DFT results

We ran DFT-r2SCAN on the interstitial-substitutional N-S pair (S on the Cu site) in copper (space group #225) (108-atom host supercell) (remark: not checked against measurements) and found that its binding energy (of the most stable configuration found, positive if they attract) is 0.181 eV.
We ran LAK on r2SCAN geometries on an O atom (bonded to 1 In, 1 Ga and 2 Zn at 1.90 to 2.25 Å) in non-crystalline In–Ga–Zn oxide with [In]:[Ga]:[Zn] = 1:1:2 (quenched structure 4, no defects) (remark: such values missed their lab check; a learned potential made the glass) and found that its quadrupole coupling C_Q of ¹⁷O is 2.91 MHz.
We ran RPBE//rev-vdW-DF2 on *SiF2(CH3)2 → *SiF(CH3)2 + *F over Mo(110) and found that its energy of the transition state relative to the gas-phase reactant is 1.23 eV.
We ran DFT-r2SCAN on wurtzite Al0.75Sc0.25N with Zr on 6.25% of the cation sites and compensating vacancies on 2.08% of the cation sites ((0001) film at 0% biaxial strain, one quasi-random Al32Sc12Zr3N48 cell, single domain) (remark: not checked against measurements) and found that its elastic constant C11 is 302 GPa, its elastic constant C12 is 150 GPa, its elastic constant C13 is 124 GPa, its elastic constant C33 is 219 GPa and its elastic constant C44 is 106 GPa.
When an O atom (bonded to 3 Ga; 3.29 Å from the defect) at interstitial H (charge -1; as H on metal; nearest metals Ga at 1.5 Å, Ga at 3.0 Å, Ga at 3.1 Å, Ga at 3.1 Å and Ga at 3.2 Å) in amorphous Ga2O3 is calculated with DFT-r2SCAN (remark: not checked against measurements; a learned potential made the glass; usually not the lowest form at this charge; without the cell's charged background, about 0.2 eV higher per unit of positive charge; with the core hole its sign may differ), the initial-state O 1s binding-energy shift (relative to its element's mean in the defect-free film) is 0.19 eV and the initial-state O 1s binding-energy shift (relative to the same atom without the defect) is -0.20 eV.
When the gas-phase dissociative ionization e⁻ + tBuSH → CH3C(CH2)(CH3)SH + H⁺ + 2 e⁻ (parent molecule: tert-butanethiol) is calculated with PBE0-D3(BJ)//ωB97X-D3(BJ) (remark: not checked against measurements), the thermochemical threshold energy at 0 K is 17.74 eV.
When the gas-phase reaction SnMe2(OMe)2 → SnMe2(OMe) + OMe is calculated with PBE0-D3(BJ) (remark: not checked against measurements), the bond dissociation enthalpy at 298 K is 315.1 kJ/mol and the reaction entropy at 298 K and 1 bar is 173 J/(mol K).
We ran transition-state theory on optB88-vdW//r2SCAN+rVV10 on H2 adsorbed on hydroxylated monoclinic ZrO2(-111), with 4.5 bridging OH per nm², carrying the product of O-H* + Ru(EtCp)2 → O-Ru(EtCp)* + EtCpH (1.33 nm² supercell, gas pressure 10 Pa) (remark: not checked against measurements; the precursor's own reaction is doubtful) and found that its log10 of the equilibrium fractional coverage by the intact molecule, ignoring reactions (250 °C) is -10.0.
When the aqueous cleavage of the Zr-O bond of Zr(OH)2F-OZr(OH)3 (a cluster model of ZrO2) by water (3 further explicit waters, in pure water, hydrolysis) is calculated with PBE0-D3(BJ)/SMD//B3LYP-D4 (remark: this method missed its lab check; the metal has fewer neighbors than in many solids, so may react far more easily than its film; the metal may hold too few waters; ωB97M-V's barriers on metals are below measured ones; forms with a further bridge, which can be much lower, were left out), the Gibbs energy barrier at 25 °C (largest rise from the reactants or any minimum reached first) is 45.9 kJ/mol and the log10 of the Eyring rate per bond in s⁻¹ (25 °C, in pure water) is 4.8.
When a Mo atom (in ClMoO2; bonded to 2 O and Cl, and to O of the surface) of the adsorbed product of the step O-H* + MoO2Cl2 → O-MoO2Cl* + HCl on TiN(111), with a full layer of O in the places of the next N, and H on one O in three (coverage 1.08 per nm²) is calculated with PBEsol ΔSCF on r2SCAN+rVV10 geometries (remark: its lab check passed, but had no case like this; an idealized termination; its calibration, in a metal, may not carry over; the product may have lower forms; less sure for a transition metal in a compound), the core-level Mo 3d5/2 binding energy (from the Fermi level, calibrated to one measured line) is 230.29 eV.
When a two-atom system of uncharged Ne and Hg in free space (collision: head-on, energy: CM frame, electronic state: lowest found) is calculated with scalar-relativistic r2SCAN (remark: not checked against measurements), the distance of closest approach (at 1000 eV) is 0.534 Å and the distance of closest approach (at 3000 eV) is 0.364 Å.
We ran r2SCAN on HSE06 geometries on a P atom occupying an Al lattice site in aluminum nitride (charge -3, spin 1/2, about C1 symmetry, nucleus: Al with 4 N at 1.86 to 1.96 Å and 1 P at 2.43 Å, 2.43 Å from the atom with the most spin) (remark: this charge is never the stable one; the isotropic part lacks core polarization) and found that its isotropic ²⁷Al hyperfine coupling a is 34.6 MHz and its axial ²⁷Al hyperfine coupling b (A∥ = a + 2b) is 9.01 MHz.
We ran optB88-vdW//r2SCAN+rVV10 on the reaction O-H* + MoCl5 → O-MoCl4* + HCl at a full inhibitor layer of dichlorodimethylsilane (bound by SiMe2Cl2 + H* → SiC2H6Cl* + HCl; 2.8 per nm²), less one molecule per cell, on amorphous SiO2 with 4.1×10¹⁴ OH/cm² (cell footprint 1.45 nm²) (remark: not checked against measurements; one patch of a glass that a learned potential made; the slab has a lower form) and found that its transition-state energy (relative to the separated reactants) is 0.08 eV, its activation barrier (from the adsorbed state) is 0.93 eV, its shift of the transition-state energy by the inhibitor (inhibited less uninhibited surface, each at its best site) is 0.70 eV, its reaction energy (from the separated reactants to the adsorbed products) is -0.55 eV and its reaction energy (from the separated reactants to the separated products) is -0.22 eV.
When Pb on a lattice site in diamond (carbon) is calculated with DD-RSH-CAM, the highest stable charge is 1 e and the lowest stable charge is 0.00 e.
We ran RPBE//rev-vdW-DF2 on AlCp adsorbed on Al-terminated RuAl(100) (remark: the same calculation in rev-vdW-DF2 missed its lab check) and found that its formation energy (against AlCp(g)) is -0.42 eV and its formation energy (against Al(s), CH4(g) and H2(g)) is 6.80 eV.
We ran r2SCAN+rVV10 on phenol adsorbed on bare Ru(0001) surface (cell footprint 1.01 nm²) and found that its shortest distance from the molecule's C to the surface's Ru is 2.16 Å, its elongation of the molecule's most stretched C-C bond on adsorption is 4 % and its net Bader charge of the adsorbed molecule is -0.35 e.
We ran DFT-r2SCAN on an O atom (bonded to 2 In and 1 Ga; 3.39 Å from the defect) at interstitial H (charge -1; as a hydroxyl; nearest metals Zn at 2.4 Å, Ga at 2.5 Å, In at 2.5 Å, In at 3.0 Å and Ga at 3.2 Å) in non-crystalline In–Ga–Zn oxide with [In]:[Ga]:[Zn] = 2:2:1 (remark: such values missed their lab check; a learned potential made the glass; it may ionize in a larger cell; metals trap two of the electrons, and in HSE06 such forms are almost never as stable as charge +1) and found that its quadrupole coupling C_Q of ¹⁷O is 5.37 MHz and its field-gradient asymmetry η is 0.42.
When the reaction SiH3N(CH3)2* → N(CH3)2* + SiH3* on Si-terminated tetragonal MoSi2(112) precovered with 12.1 O per nm² (1.24 nm² cell) is calculated with rev-vdW-DF2 (remark: the layer has a lower arrangement that the search missed; the surface itself rearranges; may include a further rebuilding of the surface), the N-Si distance in the transition state (breaking bond) is 2.29 Å, the magnitude of the transition state's imaginary frequency (rigid slab) is 122 cm-1, the net Bader charge on the adsorbate in the transition state is -0.32 e and the zero-point correction to the forward barrier is -0.06 eV.
When electron-impact ion-pair formation from gas-phase GeHFCl2 giving GeHFCl⁺ and Cl⁻ is calculated with CCSD(T)//ωB97X-D3(BJ) (remark: not checked against measurements), the thermochemical threshold energy at 0 K is 9.04 eV.
We ran transition-state theory on r2SCAN+rVV10 on the reaction O-H* + Hf(OtBu)4 → O-Hf(OtBu)3* + tBuOH (Hf(OtBu)4 = tetrakis(tert-butoxo)hafnium) at a full inhibitor layer of butylphosphonic acid (bound by BuPO3H2 + OH* → PC4H10O3* + H2O; 3.3 per nm²), less one molecule per cell, on amorphous HfO2 with 6.7×10¹⁴ OH/cm² (1.19 nm² supercell, gas pressure 10 Pa) (remark: not checked against measurements; a surface atom is drawn up, over an unknown barrier; an unconfirmed saddle; crowded by its periodic images; one patch of a glass that a learned potential made; the separated products may be too high; with estimated vibrations) and found that its log10 of the net rate per site in s⁻¹, ignoring competing reactions (150 °C) is -3.1, its log10 of the net rate per site in s⁻¹, ignoring competing reactions (250 °C) is -2.8 and its log10 of the net rate per site in s⁻¹, ignoring competing reactions (350 °C) is -2.8.
We ran PBEsol on r2SCAN+rVV10 geometries on Y substituting for Ga at the 180° domain wall on (10-10) in wurtzite GaN (zigzag IDB* wall, defect charge q = 0, A_wall = 99 Å² per defect, flat-wall switching path) (remark: not checked against measurements) and found that its barrier for the wall to step through the defect (easier direction) is 3.191 eV, its barrier for the wall to step through the defect (harder direction) is 3.403 eV, its highest overall climb for the wall to pass the defect (easier direction) is 3.450 eV, its highest overall climb for the wall to pass the defect (harder direction) is 3.469 eV and its barrier for the same area of wall without the defect is 3.305 eV.
We ran DFT-HSE06 on amorphous In-Nb oxide (In:Nb = 5:1) (remark: a learned potential made the glass; not checked against measurements) and found that its share of the lowest empty state on In is 43 %, its share of the lowest empty state on Nb is 2 % and its share of the lowest empty state on O is 55 %.
When a Si atom (bonded to 1 O at 1.63 Å, 2 C at 1.78 to 1.91 Å and 1 N at 1.79 Å; 1.8 Å from the defect's centre; 0.8 Å into the 4H-SiC from the interface) at a C dangling bond (backed by three Si) (charge -1; 0.7 Å into the 4H-SiC from the interface) in a stack of nitrided SiO2/4H-SiC(11-20) is calculated with DFT-HSE06 (remark: one small model of the interface), the intrinsic-atomic-orbital (IAO) charge of Si (ground state) is 1.36 e.
We ran HSE06 on r2SCAN geometries on an O atom (bonded to 4 In; 2.64 Å from the defect) at interstitial H (charge -1; as H on metal; nearest metals In at 1.9 Å, In at 2.0 Å, In at 3.2 Å, In at 3.4 Å and In at 3.5 Å) in amorphous In-Ga oxide (In:Ga = 3:1) (remark: such values missed their lab check; a learned potential made the glass; usually not the lowest form at this charge) and found that its quadrupole coupling C_Q of ¹⁷O is 2.54 MHz.
When a missing O atom in disilicon dinitride oxide (space group #36) (charge -1, spin 1/2, about C1 symmetry, nucleus: Si with 3 N at 1.79 to 1.83 Å and 1 Si at 2.38 Å, 2.38 Å from the atom with the most spin) is calculated with DFT-HSE06 (remark: the isotropic part lacks core polarization), the principal ²⁹Si hyperfine value (smallest in size) is 14.7 MHz, the principal ²⁹Si hyperfine value (middle in size) is 18.0 MHz and the principal ²⁹Si hyperfine value (largest in size) is -37.0 MHz.
When aqueous-phase Si–C scission by OH⁻ in the SiF3-CH(SiH3)2 cluster model of SiC or SiCO (extra explicit waters: 3, etchant: 1 M, mechanism: associative) is calculated with DLPNO-CCSD(T)/CBS//B3LYP-D4 plus ωB97M-V/SMD solvation (remark: this method missed its lab check; no saddle was found, so a constrained structure stands in for it), the Gibbs energy of the first transition state relative to the separated reactants (Si-O forms, 25 °C) is 43.3 kJ/mol.
We ran LAK on r2SCAN geometries on an O atom (bonded to 2 In, 1 Ga and 1 Zn; 3.26 Å from the defect) at an O vacancy (charge +2; the missing O was bonded to 1 In and 3 Zn; nearest metals Zn at 2.0 Å, In at 2.3 Å, Zn at 2.4 Å, Zn at 2.5 Å and In at 3.6 Å) in non-crystalline In–Ga–Zn oxide with [In]:[Ga]:[Zn] = 5:1:6 (remark: such values missed their lab check; a learned potential made the glass) and found that its quadrupole coupling C_Q of ¹⁷O is 2.18 MHz.
When gaseous RhOI (name: iodooxorhodium) is calculated with ωB97X-D3(BJ), the Rh-O distance is 1.652 Å, the Rh-I distance is 2.502 Å and the I-Rh-O angle is 120 degrees.
When a polar o-phase (Pca21) ZrO2 (111) layer between two grounded Ir (111) contacts (6-cation-layer monodomain film, abrupt interfaces, face-centered cubic iridium strained to match, cubic fluorite as the polarization reference) is calculated with TASK on r2SCAN+rVV10 geometries (remark: the same calculation in HSE06 missed its lab check), the electron barrier (interface that the polarization points away from) is 2.29 eV, the electron barrier (interface that the polarization points toward) is 2.49 eV, the hole barrier (interface that the polarization points away from) is 2.80 eV and the hole barrier (interface that the polarization points toward) is 2.59 eV.
We ran PBE0-D4//rev-vdW-DF2 on the sublimation 1/2 Zr2(C6H15NSi)2(NMe2)4(s) → ZrC10H27N3Si(g) (C6H15NSi has SMILES CC(C)(C)[Si](C)(C)[N-2]) (molecular crystal, SG P21/c, 2 f.u./primitive cell) (remark: the same calculation in rev-vdW-DF2 missed its lab check on differences between like compounds) and found that its static sublimation energy (no vibrations) is 299.4 kJ/mol and its sublimation enthalpy at 298 K is 295.4 kJ/mol.
We ran r2SCAN+rVV10 on bis(ethylcyclopentadienyl)ruthenium adsorbed on a full inhibitor layer of butanethiol (bound by BuSH + OH* → C4H9S* + H2O; 2.7 per nm²), less one molecule per cell, on amorphous TiO2 with 4.1×10¹⁴ OH/cm² (cell footprint 1.46 nm²) (remark: not checked against measurements; one patch of a glass that a learned potential made) and found that its molecular adsorption energy (negative if bound) is -0.84 eV.
We ran a collision-limit estimate on ωB97M-V//PBE0-D3(BJ) on the gas-phase reaction ZrCl3I → ZrCl3 + I (remark: not checked against measurements) and found that its log10 of an upper bound on the high-pressure rate constant in s⁻¹ (200 °C) is -17.7, its log10 of an upper bound on the high-pressure rate constant in s⁻¹ (300 °C) is -11.7 and its log10 of an upper bound on the high-pressure rate constant in s⁻¹ (400 °C) is -7.5.